According to PBEsol on HSE06 geometries, the Fe_Ga–Mg_Ga complex in wurtzite GaN (charge -1, spin 5/2, about Cs symmetry) has a net spin on all the Fe atoms of 3.81 electrons, a net spin on all the Ga atoms of 0.17 electrons, a net spin on all the Mg atoms of 0.01 electrons and a net spin on all the N atoms of 1.00 electrons.